DFT results

Compound & Space group & System & Functional & Static permittivity \\
\hline
InAlP2 & R3m & +3% biaxial strain in the (11-20) plane & DFT-r2SCAN & 11.4 \\